First-principles data

With r2SCAN, we obtain for Li3Ca3Y3Mg17Zn3 (space group R3m) (no spin) a formation enthalpy of -0.11 eV atom⁻¹.
With r2SCAN+rVV10, we obtain for selenium dioxide (SeO₂) (space group Pm) a formation enthalpy of -0.70 eV atom⁻¹. When SeO2 (P42/mbc) is measured, the formation enthalpy is -230 kJ/mol (298 K).
Calculations on edgarbaileyite (Hg₆Si₂O₇) with r2SCAN yield a formation enthalpy of -1.41 eV atom⁻¹.
With r2SCAN, we obtain for Na8Ta9N18 (space group P-31m) a formation enthalpy of -1.06 eV atom⁻¹.